Calculated properties

| Crystal | Space group | Method | E_f [eV/atom] |
|---|---|---|---|
| VTiKO₅ | P2₁/c, No. 14 | r2SCAN+rVV10 | -2.81 |